compound	symmetry	system	functional	remark	result
splitting of AlH(N(CH3)2)* into AlH* and N(CH3)2* on the Al/Ni termination of NiAl(110)	-	-	RPBE//rev-vdW-DF2	-	ETS − EIS, with the adsorbed reactant as initial state 1.11 eV
monoclinic hafnia	-	N–vacancy pair moving on the O sublattice, path: the lowest for long-range travel along one line, charge +1	GGA-PBEsol	not checked against measurements	activation barrier for hopping 2.23 eV
the gas-phase dissociative electron attachment e⁻ + GeH3(SiMe3) → GeH2(SiMe3) + H⁻	-	-	ωB97M-V//ωB97X-D3(BJ)	not checked against measurements	0 K thermochemical threshold energy 2.66 eV
Ga2O3 with an amorphous structure	-	Ga atom (bonded to 4 O; 3.29 Å from the defect) at interstitial H (charge -1; as a hydroxyl; nearest metals Ga at 2.2 Å, Ga at 2.7 Å, Ga at 3.0 Å, Ga at 3.2 Å and Ga at 3.3 Å)	r²SCAN	such values missed their lab check; a learned potential made the glass; metals trap two of the electrons, and in HSE06 such forms are almost never as stable as charge +1; includes a lasting rearrangement of the glass	NQCC C_Q for Ga-71 -14.2 MHz; electric field gradient asymmetry parameter 0.15
a-HfO2/a-InGaZnO4 interface with a nearby oxygen vacancy	-	1.9 Å into the amorphous HfO2 from interface 1, total charge +2, reaction: H in the O vacancy + H on a nearby anion → the vacancy + H2	r²SCAN	one path at one site in one model; the reactants have a lower arrangement; only H's modes are counted; not checked against measurements	ZPE correction to Ea,fwd with ordinary hydrogen (protium) -0.157 eV; zero-point energy contribution to the forward reaction barrier for deuterium -0.111 eV; zero-point shift of the backward barrier, protium -0.048 eV; zero-point shift of the backward barrier, ²H -0.034 eV; ZPE(final state) − ZPE(initial state), H isotope -0.109 eV; zero-point energy correction to the reaction energy, with deuterium -0.077 eV
surface-bound AlH(CH3)F on aluminum-terminated Al3Ta(110)	-	-	optB88-vdW//rev-vdW-DF2	the same calculation in rev-vdW-DF2 missed its lab check	adsorbate binding energy (negative = attractive) -2.00 eV; formation energy (reference phases: Al(s), CH4(g), HF(g), H2(g)) -2.52 eV
W5Si3 (pentatungsten trisilicide)	I4/mcm, no. 140	Cl substituting for Si in an off-center position, silicon site, Wyckoff 4a	RPBE	not checked against measurements	ΔEf relative to the most stable Cl site (W-rich limit set by E_f = 0 for a native defect) 0.40 eV; ΔEf relative to the most stable Cl site (Si-rich limit set by E_f = 0 for a native defect) 1.76 eV; E_f − E_f,min for Cl sites at mid-range chemical potentials 1.06 eV
NbC (niobium monocarbide)	Fm-3m, no. 225	Mo diffusing by the vacancy mechanism, substitutional on the Nb site, paired with V_Nb	RPBE on r2SCAN geometries	not checked against measurements; the ideal crystal is unstable in this method	vacancy–solute binding energy, positive for attraction 0.13 eV
Au (gold)	-	W_Au-V_Au complex, in the lowest-lying minimum on its diffusion path	RPBE	the same calculation in PBEsol missed its lab check	lowest principal value of the force dipole tensor (positive when it dilates the crystal) -7.5 eV; intermediate eigenvalue of the elastic dipole tensor (positive for lattice expansion) -6.9 eV; highest principal component of the elastic dipole tensor, P_max (positive for expansion of the host) -6.9 eV
bulk CuCl2	C2/m	etch reaction CuCl2(s) + 2 pyridine(g) → CuCl2(py)2(g) (py = pyridine)	HSE06-D3(BJ)//r2SCAN+rVV10	only r2SCAN+rVV10 has a lab check's verdict	overall reaction energy per atom removed -0.23 eV
Ta2Si (ditantalum silicide)	I4/mcm, no. 140	Ta_i defect	RPBE	the same calculation in r2SCAN missed its lab check on diffusion in compounds; its lowest form is Ta on Si's site plus Si interstitial	Em in the basal plane 1.55 eV; activation energy for diffusion in the basal plane (formation + migration), stoichiometric crystal at 300 °C 8.50 eV; in-plane (basal) migration barrier Em (reference: lowest metastable intermediate on the path) 0.74 eV; activation energy for migration along [001] 1.47 eV; activation energy for diffusion along c (formation + migration), stoichiometric crystal at 300 °C 8.41 eV; c-direction migration barrier Em (reference: lowest metastable intermediate on the path) 0.66 eV
barium-doped tetragonal Hf0.5Zr0.5O2 (space group P42/nmc) with Ba on 3.12% of its cation sites and compensating vacancies on 1.56% of its O sites	-	film constrained in plane to the (111) net of the polar phase, biaxially strained by -3%, own lowest-energy orientation, alloy modeled by one Zr16Hf15BaO63 SQS	r2SCAN+rVV10	the tetragonal cell is distorted, and is tetragonal only on average	effective coordination number of Ba 7.7; mean bond distance of Ba to its bonded neighbours 2.609 Å; effective coordination number of Hf 6.3; mean bond distance of Hf to its bonded neighbours 2.120 Å; effective coordination number of Zr 6.2; mean bond distance of Zr to its bonded neighbours 2.128 Å